hydroxylated tetragonal SrTiO3(001) (SrO termination, reconstructed) with Sr-Sr bridging OH and lattice OH, after adsorbing 5.0 HCl per nm², cell area 1.21 nm² by r2SCAN+rVV10 (remark: a rebuilt layer, which a real surface needn't reach; from a provisional projection) => mean O–Sr back-bond ICOHP on the unmodified surface (bonds that stay intact, surface O later lifted and bonded to 1 added H) -1.12 eV, post-modification average ICOHP of the intact back-bonds to Sr from a raised surface O coordinated to 1 added H -1.07 eV